Computed values

Calculations on the gas-phase dissociative electron attachment e⁻ + Me-amd → CH3NC(CH3)NCH2 + H⁻ (parent molecule: the neutral radical of the N,N'-dimethylacetamidinato ligand) with ωB97M-V//ωB97X-D3(BJ) (remark: not checked against measurements) yield a thermochemical onset at 0 K of 0.97 eV.

Calculations on the gas-phase dissociative electron attachment e⁻ + VO → V⁻ + O with ωB97M-V//ωB97X-D3(BJ) (remark: not checked against measurements; unsure, as CCSD(T) disagrees) yield a thermochemical onset at 0 K of 5.60 eV.

Calculations on the gas-phase dissociative electron attachment e⁻ + C2F5CH=CH2 → CH2CHCF2 + CF3⁻ (parent molecule: 3,3,4,4,4-pentafluoro-1-butene) with PBE0-D3(BJ)//ωB97X-D3(BJ) (remark: not checked against measurements) yield a thermochemical onset at 0 K of 1.74 eV.

Calculations on the gas-phase ion-pair formation e⁻ + iPr → CH3CH⁺ (rearranged) + CH3⁻ + e⁻ (parent molecule: isopropyl radical) with PBE0-D3(BJ)//ωB97X-D3(BJ) (remark: not checked against measurements) yield a thermochemical onset at 0 K of 11.64 eV.

Calculations on the gas-phase dissociative electron attachment e⁻ + PtHMe3 → PtHMe2⁻ + CH3 with PBE0-D3(BJ)//ωB97X-D3(BJ) (remark: not checked against measurements) yield a thermochemical onset at 0 K of -0.17 eV.

With r²SCAN-D4//ωB97X-D3(BJ), we obtain for the gas-phase dissociative electron attachment e⁻ + Ti(NH2)2(NMe2) → Ti(NH2)(NMe2)⁻ + NH2 (remark: not checked against measurements) a thermochemical onset at 0 K of 3.77 eV.

Calculations on the gas-phase dissociative ionization e⁻ + Ru(allyl)I(CO) → Ru(allyl)I⁺ + CO + 2 e⁻ with PBE0-D3(BJ)//ωB97X-D3(BJ) (remark: not checked against measurements; a ground state's spin is unsure) yield a thermochemical onset at 0 K of 9.93 eV.

Calculations on the gas-phase dissociative ionization e⁻ + MoCpH(CO)3 → MoCpH(CO)2⁺ + CO + 2 e⁻ with r²SCAN-D4//ωB97X-D3(BJ) (remark: not checked against measurements) yield a thermochemical onset at 0 K of 9.69 eV.

With CCSD(T)//ωB97X-D3(BJ), we obtain for the gas-phase dissociative ionization e⁻ + AlMe3(OH2) → AlMe3⁺ + H2O + 2 e⁻ (remark: not checked against measurements) a thermochemical onset at 0 K of 9.64 eV.

With B2GP-PLYP-D3(BJ)//ωB97X-D3(BJ), we obtain for the gas-phase dissociative ionization e⁻ + SnH3(OSiMe3) → SnH2(OSiMe3) + H⁺ + 2 e⁻ (remark: not checked against measurements) a thermochemical onset at 0 K of 16.65 eV.

Calculations on the gas-phase DEA channel GeF$_{4}$(OH$_{2}$) + e⁻ → GeF$_{4}$⁻ + H$_{2}$O with r²SCAN-D4//ωB97X-D3(BJ) (remark: not checked against measurements) yield a thermochemical onset at 0 K of -1.21 eV.

Calculations on the Mo(C$_{6}$H$_{6}$)⁻ + C$_{6}$H$_{6}$⁺ ion-pair channel of gas-phase Mo(C$_{6}$H$_{6}$)$_{2}$ under electron impact with B2GP-PLYP-D3(BJ)//ωB97X-D3(BJ) (remark: not checked against measurements) yield a thermochemical onset at 0 K of 12.36 eV.

With B2GP-PLYP-D3(BJ)//ωB97X-D3(BJ), we obtain for the gas-phase electron-impact dissociative ionization Al(CF$_{3}$)Cl$_{2}$ + e⁻ → Al(CF$_{3}$)Cl⁺ (rearranged) + Cl + 2e⁻ (remark: not checked against measurements) a thermochemical onset at 0 K of 11.30 eV.

Calculations on the gas-phase dissociative electron attachment e⁻ + LiH → Li + H⁻ with ωB97M-V//ωB97X-D3(BJ) (remark: not checked against measurements) yield a thermochemical onset at 0 K of 1.74 eV.

Calculations on the dissociative attachment process e + ClF$_{5}$ → F⁻ + ClF$_{4}$ in the gas phase with ωB97M-V//ωB97X-D3(BJ) (remark: not checked against measurements) yield a thermochemical onset at 0 K of -1.56 eV.

With PBE0-D3(BJ)//ωB97X-D3(BJ), we obtain for the gas-phase electron-impact dissociative ionization Co(SiCl$_{3}$)(CO) + e⁻ → SiCl$_{3}$⁺ + Co(CO) + 2e⁻ (remark: not checked against measurements) a thermochemical onset at 0 K of 10.96 eV.

Calculations on the electron-impact fragmentation of IrClBr$_{3}$ gas into the cation IrClBr$_{2}$⁺ and the atomic anion Br⁻ with B2GP-PLYP-D3(BJ)//ωB97X-D3(BJ) (remark: not checked against measurements; a ground state's spin is unsure) yield a thermochemical onset at 0 K of 7.81 eV.

With PBE0-D3(BJ)//ωB97X-D3(BJ), we obtain for the gas-phase dissociative ionization e⁻ + InMe(OH2) → InMe + H2O⁺ + 2 e⁻ (remark: not checked against measurements) a thermochemical onset at 0 K of 12.62 eV.

Calculations on the gas-phase dissociative ionization e⁻ + GaCl(NMe2)2 → Ga(NMe2)2 + Cl⁺ + 2 e⁻ with PBE0-D3(BJ)//ωB97X-D3(BJ) (remark: not checked against measurements) yield a thermochemical onset at 0 K of 17.46 eV.

With CCSD(T)//ωB97X-D3(BJ), we obtain for electron-impact dissociative attachment of CF$_{3}$CH=CHCF$_{3}$ gas producing CF$_{3}$CHCCF$_{3}$ + H⁻ (parent molecule: (E)-1,1,1,4,4,4-hexafluoro-2-butene) (remark: not checked against measurements) a thermochemical onset at 0 K of 4.20 eV.

With B2GP-PLYP-D3(BJ)//ωB97X-D3(BJ), we obtain for the dissociative attachment process e + AsO$_{2}$F → O⁻ + AsOF in the gas phase (remark: not checked against measurements) a thermochemical onset at 0 K of 1.21 eV.

With r²SCAN-D4//ωB97X-D3(BJ), we obtain for the gas-phase dissociative ionization e⁻ + Ni(EtCp)H → Ni(EtCp) + H⁺ + 2 e⁻ (remark: not checked against measurements) a thermochemical onset at 0 K of 16.81 eV.

Calculations on the gas-phase dissociative ionization e⁻ + BMe2(NEtMe) → BMe(NEtMe)⁺ + CH3 + 2 e⁻ with ωB97M-V//ωB97X-D3(BJ) (remark: not checked against measurements) yield a thermochemical onset at 0 K of 9.81 eV.

Calculations on the gas-phase ion-pair formation e⁻ + Hf(MeCp)(NMe2) → Hf(MeCp)⁺ + NMe2⁻ + e⁻ with r²SCAN-D4//ωB97X-D3(BJ) (remark: not checked against measurements; a ground state's spin is unsure) yield a thermochemical onset at 0 K of 9.13 eV.

With CCSD(T)//ωB97X-D3(BJ), we obtain for the gas-phase dissociative electron attachment e⁻ + GeH2(OMe2) → GeH2⁻ + Me2O (remark: not checked against measurements) a thermochemical onset at 0 K of -0.37 eV.

With B2GP-PLYP-D3(BJ)//ωB97X-D3(BJ), we obtain for the gas-phase dissociative electron attachment e⁻ + PMe2(NCO) → PMe(NCO) + CH3⁻ (remark: not checked against measurements) a thermochemical onset at 0 K of 3.00 eV.

Calculations on the SnF$_{4}$⁻ + H$_{2}$O⁺ ion-pair channel of gas-phase SnF$_{4}$(OH$_{2}$) under electron impact with ωB97M-V//ωB97X-D3(BJ) (remark: not checked against measurements) yield a thermochemical onset at 0 K of 10.72 eV.

Calculations on the gas-phase dissociative electron attachment e⁻ + MoCp2F2 → MoCpF2 + Cp⁻ with ωB97M-V//ωB97X-D3(BJ) (remark: not checked against measurements; a ground state's spin is unsure) yield a thermochemical onset at 0 K of 0.71 eV.

With PBE0-D3(BJ)//ωB97X-D3(BJ), we obtain for the NiF + F⁺ + 2e⁻ channel in the electron ionization of gas-phase NiF$_{2}$ (remark: not checked against measurements) a thermochemical onset at 0 K of 22.52 eV.

With B2GP-PLYP-D3(BJ)//ωB97X-D3(BJ), we obtain for the gas-phase DEA channel InCl(OH)$_{2}$ + e⁻ → InCl(OH)⁻ + OH (remark: not checked against measurements) a thermochemical onset at 0 K of 0.50 eV.

Calculations on dissociative ionization of gaseous SiCl$_{3}$(OAc) by electron impact to give SiCl$_{3}$, rearranged OAc⁺ and 2 outgoing electrons with ωB97M-V//ωB97X-D3(BJ) (remark: not checked against measurements) yield a thermochemical onset at 0 K of 12.70 eV.

With B2GP-PLYP-D3(BJ)//ωB97X-D3(BJ), we obtain for dissociative electron ionisation of an isolated BBr$_{2}$(SH) molecule into BBr$_{2}$⁺, neutral SH and 2 outgoing electrons (remark: not checked against measurements) a thermochemical onset at 0 K of 11.47 eV.